| formula | symmetry | system | theory | bulk modulus K [GPa] |
|---|---|---|---|---|
| Hf3Ta2Al2Si | Cmcm | - | DFT-r2SCAN | 154 |
| Y2(CN2)3 | C2/m | - | DFT-r2SCAN | 109 |
| MgFeMoO4 | Imma | - | r2SCAN+U | 174 |
| pyrite-type MgTe2 | - | - | DFT-r2SCAN | 41 |
| Co2O3 | R-3c | - | r2SCAN+U | 276 |
| Nb3Mn2FeC | Fd-3m | - | DFT-r2SCAN | 177 |
| TaFeSi | Pnma | spin-unpolarized | DFT-r2SCAN | 251 |
| Mn2SeS | P-6m2 | - | DFT-r2SCAN | 74 |